Calculated properties

With HSE06 hybrid DFT, we obtain for Os on Sn's site in rutile SnO2 (P42/mnm) (net spin 0 μB at charge +2 and 1 μB at charge +1, in a metastable form at charge +1) (remark: a lower electronic state was found) a trap level E_t − E_v (+/2+) of 1.16 eV and a trap depth E_c − E_t (+/2+) of 1.70 eV.
With RPBE//r²SCAN+rVV10, we obtain for the reaction Zr(NH3)* + 4 F* → Zr vacancy + ZrF4(NH3)(g) at a top Zr atom (originally bonded to 6 F; already out on the surface, 6.4 Å from its lattice site) on fluorinated (-111) surface of monoclinic ZrO₂ with 18.0 F atoms per nm² (surface: rebuilt, cell area: 1.33 nm²) (remark: not checked against measurements; includes a rearrangement of the surface; the surface has many rebuilt forms, and lower ones may exist; the surface is metastable, as it has a lower form) an E_des of the etch product of -0.21 eV.
With HSE06 hybrid DFT, we obtain for the H–H complex (Hᵢ–Hᵢ) in β-silicon nitride (P6₃/m, hexagonal) (N↑ − N↓ equivalent to 1 μB at q = -1 and 0 μB at q = -2, higher-lying local minimum at q = -1) (remark: one charge is never the lowest (negative U); the pair isn't bound at some charges; such energies were too low in their lab check) a photon energy of vertical emission on electron capture at charge -1, if radiative of 1.64 eV, a vertical absorption energy for exciting an electron from the defect at charge -2 to the conduction band of 4.23 eV, a vertical emission energy for radiative hole capture at charge state -2 of 1.54 eV and an E_opt (vertical), hole photoionization to the valence band from charge -1 of 4.12 eV.
Calculations on a Si atom (in C3H9Si; bonded to 3 C, and to O of the surface) of reacted SiMe3Cl (split into C3H9Si (on O) and Cl (on Zr)) on fluorinated (001) surface of monoclinic ZrO₂ with a bridging F coverage of 7.5 nm⁻² (at a coverage of 0.93/nm²) with HSE06 ΔSCF on r²SCAN+rVV10 geometries (remark: not checked against measurements; other products may be lower) yield a Si 2p3/2 binding energy shift relative to Si bonded to 3 C and one Cl in gas-phase SiMe3Cl of -0.66 eV.
Calculations on rock-salt AlN co-doped with 16.7 at.% Zn and 16.7 at.% Ge (cation basis) (0 GPa, Al₃₂Zn₈Ge₈N₄₈ quasirandom supercell, single configuration) with r²SCAN+rVV10 yield a V per cation of 17.28 Å^3.
With ωB97X-D3(BJ), we obtain for gaseous CrO2ClI a net dipole moment of 1.09 D.
With r²SCAN+rVV10 on rescaled rev-vdW-DF2 geometries, we obtain for B penetration into MnP-type RhSi through its Si-terminated (011) surface (b < a < c, 1.3 B/nm², surface to ≤ 2.15 Å subsurface, most stable sites) (remark: not checked against measurements) an overall activation energy (no ZPE) of 0.73 eV.
Calculations on one NH3 molecule in amorphous silicon nitride with excess silicon and 13 at.% incorporated H (SiN:H, simulated as Si₅₂N₅₆H₁₆) (at the transition state in the bottleneck of one simulation cell, centered 1.74 Å from the nearest atom of the unperturbed glass, shortest contact H···N 1.57 Å) with r²SCAN+rVV10 (remark: the glass is a bond-switching model; for the intact gas, which may also react with the glass; the gas reacts beyond the saddle; a lower path may be missing) yield a net molecular charge (Bader) of -0.16 e, a length of the molecule's longest bond of 1.071 Å, a largest atomic displacement u_max (glass atoms only) of 1.08 Å and an energy cost of deforming the glass of 3.06 eV.
Calculations on Ti on Cu's site in Cu2O (Pn-3m) with r2SCAN meta-GGA (remark: the spin is unsure) yield an unpaired electron number in the q = 0 state of 1 and a μ_Ti in the PAW sphere at defect charge state q = 0 of 0.57 μ_B.
With r2SCAN meta-GGA, we obtain for an In atom (bonded to 6 O at 2.04 to 2.32 Å) in amorphous indium gallium zinc oxide with an atomic ratio of In:Ga:Zn = 3:1:1 (pristine structure from quench run 6) (remark: such values missed their lab check, which had only other elements; a learned potential made the glass) a ¹¹⁵In quadrupolar coupling constant C_Q of 278 MHz and an electric field gradient asymmetry parameter of 0.53.
Calculations on an F atom (bonded to Si of the surface; one of 3 alike) of reacted ClF3 (split into Cl (on Si) and 3 × F (on Si)) on Si(110) with a full monolayer of H, one bound to each top Si atom (at a coverage of 0.80/nm²) with PBEsol ΔSCF on r²SCAN+rVV10 geometries (remark: not checked against measurements; other products may be lower) yield a F 1s core-electron binding-energy shift relative to molecular ClF₃ in the gas phase, F bound to Cl, mean over 3 atoms of -2.01 eV.
Calculations on an In atom (bonded to 6 O; 3.39 Å from the defect) at an O vacancy (charge +2; the missing O was bonded to 2 In and 1 Ga; nearest metals Ga at 2.0 Å, In at 2.0 Å, In at 2.5 Å, In at 3.4 Å and In at 3.4 Å) in amorphous In-Ga oxide (In:Ga = 2:1) with r2SCAN meta-GGA (remark: not checked against measurements; a learned potential made the glass; without the cell's charged background, about 0.2 eV higher per unit of positive charge; with the core hole its sign may differ) yield an In 1s BE shift (initial state only) vs. mean In BE of the defect-free film of -0.16 eV and an In 1s binding energy shift in the initial-state approximation, relative to the same atom without the defect of 0.13 eV.
With rev-vdW-DF2, we obtain for the Cl adatom on the S side of free-standing monolayer Janus 2H-MoSSe (remark: such values missed their lab check) a trap level E_t − E_v (0/+) of 0.34 eV, a trap depth E_c − E_t (0/+) of 1.28 eV, a vacuum-aligned ε(+1/0) of -5.53 eV, a trap level E_t − E_v (-/0) of 1.10 eV, a trap depth E_c − E_t (-/0) of 0.51 eV and a vacuum-aligned ε(0/-1) of -4.76 eV.
With RPBE//r²SCAN+rVV10, we obtain for the reaction H(surface) + 1/2 Cl2(g) → Cl(surface) + 1/2 H2(g) on 4H-SiC(0001) with each top Si singly capped by H, 9.2 H per nm² of which are replaced by Cl (periodic surface cell, 0.98 nm² in area) (remark: r2SCAN+rVV10 missed its lab check on metals; a rebuilt layer, which a real surface needn't reach; on the hexagonally stacked one of this polytype's two terraces) a ΔE_r averaged over coverage from 0 to this value of -1.14 eV.
With r2SCAN meta-GGA, we obtain for the vacancy–H complex (Va_O–Hᵢ) in anatase titanium dioxide (I4₁/amd, tetragonal) (charge +1, C2v symmetry, local vibrational mode: the 2nd highest of 2) (remark: the H fills the vacancy) a proportion of the vibrational mode's kinetic energy localised on the hydrogen of the defect of 0.89, a fraction of the mode's kinetic energy on an O atom 2.38 Å from the defect's H (larger fraction of 2 such atoms) of 0.03, a proportion of the vibrational mode's kinetic energy carried by an O neighbour 2.38 Å away from the H of the defect (lesser share of 2 such neighbours) of 0.02 and an angle between the c axis and the displacement of the defect H atom of 1 °.
Calculations on Cr on the Mg site (CrMg) in magnesium oxide (MgO) (S = 2 center, net charge 0, near-D4h geometry) with DD-PBE0 on HSE06 geometries yield a combined contribution of all chromium atoms to the net spin magnetisation of 3.68 electrons, a combined contribution of all magnesium atoms to the net spin magnetisation of 0.03 electrons and a combined contribution of all oxygen atoms to the net spin magnetisation of 0.29 electrons.
With rev-vdW-DF2//r²SCAN+rVV10, we obtain for the removal of one surface atom as IrO3(g) on O/Ir(100) with 27.2 O atoms nm⁻² adsorbed on the originally clean surface (periodic surface cell, 1.18 nm² in area) (remark: not checked against measurements; a rebuilt layer, which a real surface needn't reach; an upper bound) a removal energy at the easiest site found, with any ligands taken from the surface of 5.25 eV.
With RPBE//rev-vdW-DF2, we obtain for the reaction SiH₂I₂* → SiHI₂* + H* on Ru/Si-terminated CsCl-type RuSi(110) precovered with 14.4 Si per nm² (slab area 0.97 × 10⁻¹⁴ cm² per cell) (remark: the surface itself rearranges; the reactant is unbound in this method, so this means little) an activation energy (E_a) relative to the adsorbed reactant state of 0.68 eV.
Calculations on the Ga–vacancy complex (GaGe–VGe) in germanium (Ge) (at the measured lattice, charge -2, spin 1/2, about Cs symmetry, nucleus: Ge with 4 Ge at 2.45 to 2.52 Å, 2.52 Å from the atom with the most spin, mean of 2 alike) with HSE06 hybrid DFT (remark: probably depends on the cell's size; sensitive to the k-mesh; rough, as it's sensitive to the k-mesh; the isotropic part lacks core polarization) yield a germanium-73 hyperfine tensor eigenvalue closest to zero of -16.0 MHz, a germanium-73 hyperfine tensor eigenvalue with the middle absolute value of -16.6 MHz and a germanium-73 hyperfine interaction along the principal axis of strongest coupling of -26.6 MHz.
With HSE06 ΔSCF on r²SCAN geometries, we obtain for the Ta–vacancy complex (TaW–VW) in tungstenite (tungsten disulfide) (P6₃/mmc, hexagonal) (2H polytype, at the measured lattice, charge -1, atom: Ta with 6 S at 2.40 to 2.46 Å and 1 W at 3.05 Å, part of the defect) (remark: such values missed their lab check, which had only other elements; the frozen core may make Ta's shifts 10 to 20% too large) a Ta 4f XPS chemical shift vs. Ta on the W site (q = -1) of 0.38 eV.
With RPBE at r²SCAN's lattice, we obtain for Na on the Ga site (NaGa) in gallium nitride (GaN) (charge 0, Cs but nearly C3v symmetry, local vibrational mode: the 3rd highest of 4, in a phonon gap) (remark: its lab check passed, but had no case like this) a mode frequency (harmonic) of 489 cm^-1.
With r2SCAN meta-GGA, we obtain for an O atom (bonded to 2 Ga and 2 Zn; 3.97 Å from the defect) at interstitial H (charge +1; as a hydroxyl; nearest metals Ga at 2.4 Å, Zn at 2.5 Å, Ga at 2.6 Å, Zn at 3.1 Å and Zn at 3.1 Å) in a-GaZnO (Ga:Zn = 1:1) (remark: not checked against measurements; a learned potential made the glass; includes a lasting rearrangement of the glass; without the cell's charged background, about 0.2 eV higher per unit of positive charge; with the core hole its sign may differ) an O 1s BE shift (initial state only) vs. mean O BE of the defect-free film of 0.83 eV and an O 1s binding energy shift in the initial-state approximation, relative to the same atom without the defect of 0.12 eV.
With LAK on r²SCAN geometries, we obtain for a Zn atom (bonded to 3 O and 1 H; to 4 O without the defect; 1.74 Å from the defect) at an O vacancy holding one H (charge -1; as H on metal; the missing O was bonded to 1 Ga and 3 Zn; nearest metals Ga at 1.6 Å, Zn at 1.7 Å, Zn at 2.1 Å, Zn at 2.2 Å and Zn at 3.0 Å) in a-GaZnO (Ga:Zn = 1:5) (remark: such values missed their lab check; a learned potential made the glass; it may ionize in a larger cell; metals trap two of the electrons, and in HSE06 such forms are almost never as stable as charge +1) an electric quadrupole interaction constant C_Q(⁶⁷Zn) of 32.7 MHz.
With r²SCAN-D4/SMD//B3LYP-D4, we obtain for the wet-etch step in which aqueous HF₂⁻ breaks the Si-H bond of the silicon model cluster Si(SiH₃)₃-H (1 extra explicit H2O, etchant concentration 1 mol/L, stepwise via adduct) (remark: this method missed its lab check; rough, as its top isn't a saddle; with so few waters the barrier may be far off) a ΔG‡ at 25 °C (maximum rise in G from the reactants or any prior minimum) of 88.4 kJ mol⁻¹ and a lg(k/s⁻¹) per bond from Eyring theory at 25 °C and c(etchant) = 1 mol/L of -2.7.
Calculations on the reaction chd* → cyclo[CH2CHCHCHCHCH]* + H* on Al/Ru-terminated RuAl(110) (chd: 1,3-cyclohexadiene) with r²SCAN+rVV10//rev-vdW-DF2 (remark: the same calculation in rev-vdW-DF2 missed its lab check; the slab's lower magnetic state isn't used) yield an activation energy (E_a) relative to the adsorbed reactant state of 0.00 eV and an apparent activation energy relative to the gas-phase reactant of -2.31 eV.
With PBEsol on HSE06 geometries, we obtain for the S–H complex (S_O–Hᵢ) in monoclinic hafnium oxide (charge 0, spin 1/2, on the O site with 3 Hf at a mean 2.08 Å, about C1 symmetry, nucleus: Hf with 6 O at 2.05 to 2.26 Å, 1 H at 2.36 Å and 1 S at 2.57 Å, 2.36 Å from the atom with the most spin) (remark: this charge is never the stable one) a spin density integrated over the atom's Voronoi cell of 0.002 electrons.
Calculations on the gas-phase dissociative ionization e⁻ + Mg(NH2)(NHtBu) → Mg(NH2) + NHtBu⁺ (rearranged) + 2 e⁻ with CCSD(T)//ωB97X-D3(BJ) (remark: not checked against measurements) yield a thermochemical threshold at 0 K of 8.46 eV.
With DFT (PBEsol), we obtain for polar orthorhombic (Pca21) HfO₂ with Sc on 6.25% of the cation sites and compensating vacancies on 1.56% of the O sites ((111)-oriented film at +3% epitaxial strain, biaxial, one Hf₃₀Sc₂O₆₃ special quasirandom structure, uniform switching through the Pbcm phase, oxygen ions passing through the cation planes) (remark: not checked against measurements) a barrier height for polarization switching of 179.6 meV per formula unit, a reaction energy of polarization switching, E_final − E_initial, without dopant rearrangement of -5.7 meV per formula unit and a spontaneous polarization P_s (half the switched charge along c) of 73.7 μC/cm².
Calculations on cation-anion co-doped m-Hf₀.₅Zr₀.₅O₂ (P21/c), Ta on 12.5% of cation sites, N on 6.25% of anion sites (0 GPa, Hf₁₄Zr₁₄Ta₄O₆₀N₄ quasirandom supercell, single configuration) with r²SCAN+rVV10 (remark: not checked against measurements) yield a shortest pseudocubic lattice parameter of 5.096 Å, a second-longest pseudocubic lattice parameter of 5.176 Å and a longest edge of the pseudocubic cell of 5.281 Å.
With HISS, we obtain for Pd on Al's site in wurtzite AlN (P63mc) (net spin 2 μB at charge -1 and 1 μB at charge -2) a ΔQ (-1/-2) of 1.30 amu^½ Å and a maximum atomic displacement between charge states -1 and -2 of 0.11 Å.
Calculations on Hf₀.₅Zr₀.₅O₂ in the tetragonal P42/nmc structure with Al replacing 6.25% of the cations and F replacing 3.12% of the anions (0 GPa, Hf₁₅Zr₁₅Al₂O₆₂F₂ quasirandom supercell, single configuration) with r2SCAN meta-GGA (remark: not checked against measurements; the tetragonal cell is distorted, and is tetragonal only on average) yield a mean electronic dielectric constant of 4.70.
With r²SCAN+rVV10, we obtain for a shorted capacitor of wurtzite Al0.67Sc0.33N (0001) between W(110) electrodes (8 cation planes thick, ordered alloy with zigzag chains of the rarer cation, bcc W strained to fit the film, abrupt single-domain model, with 2/3 N added for each outermost cation at its top interface, polarized toward the top interface, at the interface that the polarization points away from) (remark: not checked against measurements) a number of contacts per unit area between film Sc and electrode W atoms of 15.7 per nm², a minimum d(Sc–W) across the interface (film Sc, electrode W) of 2.71 Å and an average Sc(film)–W(electrode) bond length of 3.31 Å.